Compound & Theory & Energy of the triplet above the ground state [eV] \\
\hline
substitutional carbon complex at sites B(-1,-2), B(-2,-1), N(-1,-2) and N(-1,-3) in hexagonal boron nitride under an applied strain of (+1%, +1%) & ΔSCF with r2SCAN & 1.21 \\